Calculated properties

[OFR2] Sc3NiAl5 in P31m, neutral interstitial argon (Ar(i)), 27-atom host supercell: density of states within about 0.4 eV of the Fermi level = 0.391 states/eV per atom
[DFT-r2SCAN] Ta5MoMn2Ga4C4 in P3m1, intermediate defect pair: density of states within about 0.4 eV of the Fermi level = 0.361 states/eV per atom, spin polarisation near the Fermi level = -17.71 %, net spin moment of the cell = 11.3 μB, largest spin moment on one atom = 3.017 μB
[DFT-HSE06] BaRh2B2(1 0 1) surface in I4/mmm, 11.0 Å thick film: calculated band gap = 0.0 eV
[DFT-PBEsol] RbBaBr3 in Pmmn: electron effective mass = 0.37 m_e
[DFT-PBEsol] LiCaUF8 in I-4, neutral vacancy on the fluorine sublattice (VF) (2-fold site), 33-atom host supercell: mean outward shift of the defect site's first shell of neighbours = 0.179 Å, largest shift of a host atom = 1.110 Å
[DFT (LDA)] WTiSiC3 in P3m1, germanium-on-carbon substitution (GeC) (next to 1 Ti and 3 W), substituted fraction x = 1/12 (remark: doubtful: it includes the strain energy of another functional's geometry): substitution energy = 1.4 eV
[DFT-r2SCAN] Nb4Co3Ni5 in Amm2: magnetic moment = 0.3 μB/atom
[rev-vdW-DF2] Ta4Te5S3 in Pm (remark: doubtful: the reference from which the result counts may be unsound): energy of mixing from TaS2 and TaTe2 in the R3m structure = 5.039 meV/atom
[DFT-r2SCAN] ScSnO2 in R-3m, manganese-on-tin substitution (MnSn), substituted fraction x = 1/7: density of states within about 0.4 eV of the Fermi level = 0.095 states/eV per atom, spin polarisation near the Fermi level = 2.24 %, net spin moment of the cell = 3.77 μB, largest spin moment on one atom = 3.816 μB
[PET-OMAD-S (machine-learned potential)] Si2GeSn in Ama2: shear modulus (Hill average) = 31.38 GPa, Young's modulus (Hill average) = 80.81 GPa, Poisson's ratio (Hill average) = 0.288, Vickers hardness (empirical estimate) = 4.738 GPa, longitudinal speed of sound in a polycrystal = 4.947 km/s, transverse speed of sound in a polycrystal = 2.701 km/s
[r2SCAN+D3(BJ)] NpSe3 in P2_1/m, 2D form, 2-layer: magnetic moment = 0.8 μB/atom
[DFT-PBEsol] AuCu2SbS4 in I-42m, cadmium-on-gold substitution (CdAu), substituted fraction x = 1/4: substitution energy = -1.1 eV
[DFT-HSE06] IrRhZnGa in F-43m: density of states within about 0.2 eV of the Fermi level = 0.201 states/eV per atom, mean Fermi velocity = 11.10 10⁵ m/s
[DFT-PBEsol] SnSiO4 in Cmmm, V substituting for Sn, 1 in 4: net spin moment of the cell = 1 μB, largest spin moment on one atom = 0.836 μB
[DFT-HSE06] La3BiSe2 in P-3m1, sulfur-on-selenium substitution (SSe), substituted fraction x = 1/8: density of states within about 0.4 eV of the Fermi level = 0.372 states/eV per atom
[DFT-PBEsol] Ti5WGe2Si2(1 0 0) surface in Cmmm, 3.5 Å thick film: work function = 4.0 eV